optB88-vdW on rev-vdW-DF2 geometries run on bare Cu(100), ordered monolayer of the thiol C4H10S (R-SH → RS* + ½ H2, R = butyl), 3.94 molecules per nm², 1 per cell (remark: this kind of calculation missed its lab check; without the metal adatoms that real thiolates bind; such changes were mostly too negative; noisy by about 0.05 eV) finished: change in work function on coating = -1.59 eV